First-principles data

SrNi5P2 (space group Immm) | DFT (r2SCAN) (remark: the magnetic order is undecided) | magnetic moment per atom: 0.05 Bohr magnetons per atom
Rb3MnH5 (space group I4/mcm) | r²SCAN with the gap of HSE06, with independent particles | imaginary refractive index k of the film at 365 nm: 0.00 | thin-film refractive index (n) at λ = 365 nm: 1.82
GdOCl (space group P4/nmm) | hybrid DFT (HSE06) | calculated VBM–CBM gap: 6.15 eV
chalcopyrite CdSnAs2 | Boltzmann equation in r²SCAN+rVV10 | wave-like tunneling fraction of the lattice thermal conductivity at 300 K from the Boltzmann transport equation with r2SCAN: 1.57 % | mean fractional phonon linewidth ⟨Γ/ω⟩ at T = 300 K from vdW-corrected r²SCAN: 1.3 %
GdTaSi (space group I4/mmm) | DFT (r2SCAN) | D_calc: 9.65 g cm⁻³ | E_compound − E_competing phases: 43 meV atom⁻¹ | atomisation energy per atom: 6.15 eV atom⁻¹ | electronic density of states at the Fermi level N(EF): 0.55 per eV per atom
AgCuZnSiSe4 (space group I-4) | DFT (r2SCAN) | magnetic moment per atom: 0.00 Bohr magnetons per atom
Tm3B5O12 (space group Pmna) | DFT (r2SCAN) | r2SCAN electronic dielectric constant: 3.38
yellow-phase RbSnI3 (space group Pnma) | HSE06+D3 | calculated VBM–CBM gap: 2.52 eV